crystal & symmetry & system & functional & mean distance from B to 4 Si neighbours (for the defect's B, 64-site cell, one k-point) [Å] \\
\hline
diamond cubic Si & Fd-3m & B on Si's site next to interstitial Fe, charge +1, Cs but nearly C3v symmetry & RPBE at r2SCAN's lattice & 2.126 \\